Formula & Symmetry & Case & Theory & Largest eigenvalue of the on-site force-constant matrix (all other atoms held fixed) [eV/Å²] & Intermediate principal value of the onsite force-constant tensor Φ_ii (all other atoms clamped) [eV/Å²] & Self-force constant along the softest principal axis with the rest of the lattice frozen [eV/Å²] \\
\hline
2H-WSe2 & P63/mmc & O on Se's site next to P on Se's site, 2H polytype, at the measured lattice, charge 0, C1 symmetry, atom: the defect's P, with 3 W as neighbours & r²SCAN & 13.6 & 12.8 & 12.3 \\